{"compound": "V_O near the a-Al2O3/a-InGaZn4O7 interface", "system": "site with 1 Al, 1 In and 1 Zn neighbors in amorphous InGaZn4O7, 0.2 Å away from interface 2", "method": "HSE06", "remark": "one site in one model; shallow levels aren't counted; a lower structure may be missing", "energetically favored charge state with the Fermi level at the top of the valence band of amorphous InGaZn4O7 [e]": 2, "stable defect charge for the Fermi level at the bottom of the conduction band of amorphous InGaZn4O7 [e]": 0.00}